[evGW0@r2SCAN] PbBi₂ZnO₆ in #146: calculated lowest direct bandgap = 2.577 eV